[GGA-PBE] ordered Ge1.5Si1.5N4 in Imm2: static dielectric constant = 15
[GFN1-xTB (tight binding)] GeSi3 in P-4m2, -1.5% biaxial strain in the (001) plane: volume = 22 Å³ per atom
[MACE-MPA-0+D3(BJ) (machine-learned potential)] B2AsSb in P-4m2 (remark: without LO-TO splitting): highest zone-center phonon frequency = 513 cm⁻¹
[PET-OMat-S (machine-learned potential)] ZrSiC2 in P3m1: volume = 13 Å³ per atom
[LDA] Sc3TiN4 in Pm-3m: volume = 10 Å³ per atom
[PBE0] ordered CdS0.25Te0.75 in Pmm2, in the Hg4STe3 lattice: theoretical smallest direct gap = 2.027 eV
[GFN1-xTB (tight binding)] ReW3S8 in Pmm2, -2.4% uniaxial deformation along [001] (remark: doubtful: it relaxed to a cell whose proportions differ from the given one's by over 8%): density of states within about 0.4 eV of the Fermi level = 0.199 states/eV per atom, energy relative to the unstrained cell = 4.767 meV/atom, uniaxial stress, positive in tension = -3.710 GPa
[PBE+D3(BJ)] ordered W0.5Mo0.5S0.5Se1.5 in P3m1: theoretical band gap = 0.7 eV